Computed values

a-InGaZnO4 at a low density of 5.53 g/cm³, Ga atom (neighbours O at 1.83, 1.85 and 1.93 Å; H at 1.55 Å; nearest metal Ga at 2.73 Å; 1.55 Å from the defect) at an O vacancy holding one H (charge +1; as H on metal; the missing O was bonded to 3 In and 1 Ga; nearest metals Ga at 1.9 Å, In at 2.5 Å, In at 2.5 Å, In at 2.6 Å and Ga at 3.3 Å) by DFT (r2SCAN) (remark: such values missed their lab check; a learned potential made the glass) => ⁷¹Ga quadrupolar coupling constant C_Q -28.1 MHz, asymmetry parameter η of the electric field gradient tensor 0.55
one Ga adatom on free-standing monolayer 1H-MoS2 with a 21.8° pentagon-heptagon tilt boundary containing S-S bonds, where it lands, in a periodic sheet of 120 atoms by r2SCAN+rVV10 (remark: the cell has a second, opposite boundary; the spin state depends on the k-mesh) => absolute HOMO level on the vacuum scale, atom side -5.32 eV, E_LUMO − E_vac (atom side) -5.26 eV
Cu(111) (clean surface), HfCl4 adsorbed on a full inhibitor layer of methanesulfonic acid (bound by MeSO3H → CH3SO3* + ½ H2; 5.4 per nm²), 1.48 nm² cell by transition-state theory on r2SCAN+rVV10 (remark: not checked against measurements; the reference layer relaxed to a lower form; with estimated vibrations) => Arrhenius desorption activation energy of the intact molecule at 250 °C 0.95 eV, log₁₀ of the Arrhenius prefactor for desorption of the intact molecule, in s⁻¹, at 250 °C 16.0, decadic logarithm of the molecular desorption rate constant in s⁻¹ at 150 °C 4.6, decadic logarithm of the molecular desorption rate constant in s⁻¹ at 250 °C 6.8, decadic logarithm of the molecular desorption rate constant in s⁻¹ at 350 °C 8.3
zinc-blende SiGe, vacant Si site (Vac_Si), an ordered alloy, net spin 3 μB at charge -1 and 2 μB at charge -2 by HISS (remark: the spin is unsure; this method missed its lab check) => (-2/-1) CTL above the VBM 1.16 eV, (-2/-1) CTL below the CBM 0.19 eV